Calculated properties

We ran r²SCAN on Pd3AuTl2Se [I4/mmm, tetragonal] and found that its phonon contribution to the resistivity at room temperature along the best-conducting axis is 57.65 μΩ cm. We ran r²SCAN on RbIrP [P4/nmm] and found that its phonon contribution to the resistivity at room temperature along the best-conducting axis is 17.92 μΩ cm, its electrical resistivity anisotropy ratio (max/min) is 12.13, its phonon-limited resistivity at 77 K from the Ziman formula (r2SCAN) is 3.75 μΩ cm, its phonon-limited temperature coefficient of resistivity α (r2SCAN, 300 K) is 0.38 % per K, its Drude relaxation time at room temperature (r2SCAN) is 20.1 fs and its plasma energy ħω_p (r2SCAN) is 3.07 eV.